DFT results

At the ωB97M-V/C-PCM//B3LYP-D4 level, the aqueous reaction of HF2⁻ with [Ga(OH)3-OSi(OH)3]⁻ (a cluster representing a silicate of Ga) that breaks the Ga–O bond (3 extra explicit H2O, [etchant] = 1 M, incoming ligand coordinates to the metal first) (remark: this method missed its lab check; the change with temperature is unreliable; continuum solvation is poor at so high a charge; the metal has fewer neighbors than in many solids, so may react far more easily than its film; the metal may hold too few waters; ωB97M-V's barriers on metals are below measured ones; forms with a further bridge, which can be much lower, were left out) shows a per-bond log10 TST rate (rate in s⁻¹) for 1 M etchant at T = 80 °C of 7.2.
According to LC-ωPBE-D3(BJ)/SMD//B3LYP-D4, the aqueous-phase H2O2 oxidation of the Si(OH)3-SiH(SiH3)2 cluster model of Si at its Si-Si bond (3 extra explicit H2O, [etchant] = 1 M, multistep oxidation pathway) (remark: this method missed its lab check; the change with temperature is unreliable) has a per-bond log10 TST rate (rate in s⁻¹) for 1 M etchant at T = 80 °C of -7.4.